Calculated properties

With r2SCAN shifted to the HSE06 gap, we obtain for K4UO5 [P-1] a refractive index n (λ → ∞) of 1.76, an ε_inf of 3.11, a refractive index at 589 nm of 1.80, a birefringence Δn at long wavelengths of 0.054, a birefringence value (Δn) at λ = 589 nm of 0.055 and an Abbe no. of 31.
With r²SCAN, we obtain for RbLi3Cd4F12 [Im-3] a Rb-site Vzz of 0.00 ×10²¹ V/m², a Li-site Vzz of 0.34 ×10²¹ V/m², a lithium electric field gradient (EFG) asymmetry parameter of 0.07, a Li quadrupolar coupling constant CQ (absolute value) of 0.328 MHz, a maximum lithium nuclear quadrupole resonance (NQR) frequency of 0.164 MHz and a Cd-site Vzz of 2.81 ×10²¹ V/m².
Calculations on CsGaH2 [Pnma] with r²SCAN yield an n-type DOS effective mass of 1.3 m0, a CB effective density of states at 300 K of 3.8e+19 cm⁻³, an energy separation between the two lowest conduction bands of 0.00 eV, a mh of 0.27 m0, a hole density-of-states effective mass of 0.88 m0 and a 300 K effective density of valence-band states NV of 2.1e+19 cm⁻³.
With r2SCAN + spin-orbit coupling, we obtain for TlAlSe2 [I4/mcm] a spin splitting ΔEVB of 0.00 meV, a valence-band spin-splitting strength αv of 0.00 eV Å, a conduction-band spin splitting of 0.00 meV and a spin-splitting parameter α of the conduction band of 0.00 eV Å.
Calculations on CaCuZn3 [Cmcm] with r²SCAN yield a V/N of 17.2 Å^3/atom.
With r²SCAN, we obtain for Co7Pt [Fm-3m] an electron occupation of the 3d subshell per cobalt atom of 7.7, an occupied Co 3d band centre relative to EF of -2.94 eV, an electron occupation of the 5d subshell per platinum atom of 9.0 and an occupied Pt 5d band centre relative to EF of -4.60 eV.
Calculations on NbNiIrGa [I-4m2] with r²SCAN yield a σ_abs/V for a small spherical nanoparticle in water at λ = 400–700 nm of 9.0 μm²/μm³ and a σ_abs/V for a small spherical nanoparticle in water at λ = 700–1350 nm of 2.4 μm²/μm³.
With r²SCAN, we obtain for MnIrZnGa [F-43m] a net magnetization of 0.94 μB/atom.
With r2SCAN+rVV10, we obtain for Tl6SeBr2Cl2 [C2/m] a ΔEf of -0.86 eV per atom.
With r²SCAN, we obtain for BaFeGa3 [Pm-3m] a plasma frequency ωp of 2.04 eV, a Fermi velocity vF (rms) of 3.21 ×10⁵ m/s and an interconnect figure of merit ρλ of 40.2 ×10⁻¹⁶ Ω m².
With r²SCAN, we obtain for Sr2MnPd3Sn4 [P-4m2] a Sr-site Vzz of 1.92 ×10²¹ V/m², a strontium electric field gradient (EFG) asymmetry parameter of 0.02, a Sr quadrupolar coupling constant CQ (absolute value) of 14.1 MHz, a maximum strontium nuclear quadrupole resonance (NQR) frequency of 2.36 MHz, a Mn-site Vzz of 0.54 ×10²¹ V/m² and a manganese electric field gradient (EFG) asymmetry parameter of 0.00.
Calculations on C12H14BiBr5N2 [P21/c] with r2SCAN+rVV10 yield a N-site Vzz of -1.45 ×10²¹ V/m², a nitrogen electric field gradient (EFG) asymmetry parameter of 0.07, a N quadrupolar coupling constant CQ (absolute value) of 0.717 MHz, a maximum nitrogen nuclear quadrupole resonance (NQR) frequency of 0.551 MHz, a Bi-site Vzz of 26.8 ×10²¹ V/m² and a bismuth electric field gradient (EFG) asymmetry parameter of 0.23.
Calculations on FrRb2SiF7 [P4/mbm] with r²SCAN yield a nearest-neighbour Si–F distance of 1.69 Å, a nearest-neighbour Rb–F distance of 2.89 Å and a nearest-neighbour Fr–F distance of 2.94 Å.
Calculations on Pd5PtAl2 [Pbam] with r²SCAN yield a nearest-neighbour Pt–Al distance of 2.71 Å and a shortest Pd–Pd bond length of 2.73 Å.
Calculations on CrSeS [R3m] with r2SCAN+rVV10 yield a Cr local moment of 2.48 μB, a Se local moment of -0.24 μB and a S local moment of -0.18 μB.
Calculations on Li3TiV3O8 [C2/m] with r2SCAN+U yield a calculated band gap Eg of 0.93 eV.
Calculations on CaPdAgIn [F-43m] with r²SCAN yield a ΔEf of -0.49 eV per atom.
Calculations on Mn4GaC2P [P-6m2] with r²SCAN yield a V/N of 11.0 Å^3/atom.
Calculations on LaCoBN [P4/nmm] with r²SCAN yield a R(450 nm) of 39 %, a R(550 nm) of 46 %, a R(633 nm) of 44 % and a R(650 nm) of 44 %.
Calculations on TaRu3 [P63/mmc] with r²SCAN yield a Ru quadrupolar coupling constant CQ (absolute value) of 25.8 MHz and a maximum ruthenium nuclear quadrupole resonance (NQR) frequency of 7.46 MHz.
With r2SCAN+rVV10, we obtain for HgGaAlTe4 [I-4] a calculated min. direct gap of 1.52 eV and a calculated band gap including spin-orbit coupling of 1.26 eV.
Calculations on NaPaAs2 [R-3m] with r2SCAN+rVV10 yield an E_hull of 0.0 meV atom⁻¹, an atomisation energy per atom of 4.48 eV per atom, a mass per unit volume of 6.51 g/cm^3 and an E_form (SOC) of -0.965 eV per atom.
Calculations on Rb3CaNi2F9 [P-3m1] with HSE yield a calculated band gap Eg of 6.49 eV.
Calculations on Sr2RuGa2 [C2/m] with r²SCAN yield an unscreened Drude ħω_p of 2.63 eV, a minimum unscreened plasma energy over polarizations of 1.66 eV, a lowest-energy plasmon of 11.67 eV, a quasi-static Q_LSPR (−ε1/ε2) at 633 nm of 0.12, a solar-weighted absorptance of an optically thick sample of 47 % and a luminous transmittance of a 10 nm thick film of 33 %.